First-principles data

Q: What does PBEsol give for the (001) surface of NbGaF6 (Fm-3m) (4.5 Å film)?
A: The calculated VBM–CBM gap is 4.1 eV.

Q: What does PBEsol give for the (001) surface of Ti2WCu4Al (P21/m) (11.3 Å film)?
A: The calculated VBM–CBM gap is 0.0 eV.